compound & system & method & remark & ΔE$_{B}$(O 1s) w.r.t. perfect bulk (initial-state approx., 1 atom, 2.0 Å from defect center) [eV] & ΔE$_{B}$(O 1s) w.r.t. perfect bulk (initial-state approx., 1 atom, 2.7 Å from defect center) [eV] & ΔE$_{B}$(O 1s) w.r.t. perfect bulk (initial-state approx., 1 atom, 3.0 Å from defect center) [eV] & ΔE$_{B}$(O 1s) w.r.t. perfect bulk (initial-state approx., 1 atom, 3.1 Å from defect center) [eV] & initial-state O 1s core-level binding-energy shift relative to the perfect crystal (single atom 3.3 Å from the defect center, lower value of the 2 inequivalent sites at that distance) [eV] & O 1s BE shift vs. defect-free bulk in the initial-state approximation (single atom 3.3 Å from the defect centre, higher-valued of 2 environments at this distance) [eV] \\
\hline
monoclinic HfO$_{2}$ & substitutional sulfur on the oxygen site complexed with substitutional carbon on the oxygen site (SO–CO), charge +2, on the O site with 3 Hf at 2.04 to 2.14 Å & DFT-r2SCAN & such values missed their lab check & 2.12 & 0.32 & 0.66 & 0.20 & 0.22 & 0.63 \\